Simulation summary

the aqueous cleavage of the In-O bond of In(OH)2(H2O)-OSn(OH)3 (a cluster model of an oxide of In, Ga, Zn or Sn, such as IGZO or ITO) by HF, 3 further explicit waters, etchant at 1 mol/L, a path on which the metal first binds the new group; PBE0-D3(BJ)/SMD//B3LYP-D4 (remark: this method missed its lab check; includes the metal's uptake of water; the metal may hold too few waters; forms with a further bridge, which can be much lower, were left out); Gibbs energy of the reactant complex relative to the separated reactants (25 °C) -75.6 kJ/mol; Gibbs energy of the first transition state relative to the separated reactants (In-F forms, 25 °C) -48.0 kJ/mol; Gibbs energy of the intermediate relative to the separated reactants (with the bond whole and a new group other than water on the metal, 25 °C) -92.8 kJ/mol; Gibbs energy of the second transition state relative to the separated reactants (In-O breaks, 25 °C) -49.7 kJ/mol; Gibbs energy of the product complex relative to the separated reactants (25 °C) -65.9 kJ/mol
beta-Si3N4 (P63/m), Ti on Si's site next to interstitial H, charge -2, spin 1/2, about Cs symmetry, nucleus: Si with 4 N at 1.67 to 1.82 Å and 1 H at 1.75 Å, 2.84 Å from the atom with the most spin, mean of 2 alike; PBEsol on HSE06 geometries (remark: the isotropic part lacks core polarization); isotropic ²⁹Si hyperfine coupling a -16.0 MHz; axial ²⁹Si hyperfine coupling b (A∥ = a + 2b) -1.08 MHz
amorphous phase of InGaZnO₄ (3 K/ps quench), Ga atom (bonded to 4 O; 2.76 Å from the defect) at an O vacancy holding one H (charge +1; as H on metal; the missing O was bonded to 3 Ga; nearest metals Ga at 1.6 Å, Ga at 2.1 Å, Ga at 2.7 Å, Ga at 2.8 Å and In at 3.3 Å); r2SCAN (remark: not checked against measurements; a learned potential made the glass; includes a lasting rearrangement of the glass; without the cell's charged background, about 0.2 eV higher per unit of positive charge; with the core hole its sign may differ); initial-state Ga 1s binding-energy shift (relative to its element's mean in the defect-free film) 0.01 eV; initial-state Ga 1s binding-energy shift (relative to the same atom without the defect) 0.05 eV
amorphous phase of In-Ga-Zn-O with 1:2:1 cation stoichiometry, O atom (bonded to 2 Ga and 1 Zn at 1.84 to 1.94 Å) (the lower in coupling of 2 such), no defects, quench #4; HSE06 on r2SCAN geometries (remark: such values missed their lab check; a learned potential made the glass); quadrupole coupling C_Q of ¹⁷O 3.29 MHz